Simulation summary

reaction [Co(H$_2$O)$_6$]²⁺ + C$_3$H$_5$NO$_2$S²⁻ ⇌ [Co(C$_3$H$_5$NO$_2$S)(H$_2$O)$_3$] + 3 H$_2$O in aqueous solution, ligand, in any protonation state: L-cysteinate by r2SCAN-D4/SMD//B3LYP-D4 with no outer waters (remark: the same calculation in ωB97M-V/SMD missed its lab check; the method's mean absolute error on like measurements is 8.8 log units) → log₁₀ K$_{bind}$ (25 °C) 28.7
[ZrCl(H$_2$O)$_7$]³⁺(aq) + Cl⁻(aq) ⇌ [ZrCl$_2$(H$_2$O)$_6$]²⁺(aq) + H$_2$O by PBE0-D3(BJ)/SMD//B3LYP-D4 with 12 explicit outer waters (remark: the same calculation in ωB97M-V/SMD missed its lab check; the method's mean absolute error on like measurements is 2.2 log units) → log₁₀ K$_{bind}$ (25 °C) -3.9
reaction [Ca(H$_2$O)$_8$]²⁺ + C$_2$O$_4$²⁻ ⇌ [Ca(C$_2$O$_4$)(H$_2$O)$_6$] + 2 H$_2$O in aqueous solution, ligand, in any protonation state: oxalate by PBE0-D3(BJ)/SMD//B3LYP-D4 with 12 explicit outer waters (remark: the same calculation in ωB97M-V/SMD missed its lab check; the method's mean absolute error on like measurements is 2.2 log units) → log₁₀ K$_{bind}$ (25 °C) 5.9
the aqueous equilibrium [Al(H2O)6]³⁺ + HO2⁻ ⇌ [Al(HO2)(H2O)5]²⁺ + H2O, ligand, in any protonation state: peroxide by r2SCAN-D4/SMD//B3LYP-D4 with no outer waters (remark: the same calculation in ωB97M-V/SMD missed its lab check; the method's mean absolute error on like measurements is 8.8 log units) → log₁₀ K$_{bind}$ (25 °C) 19.2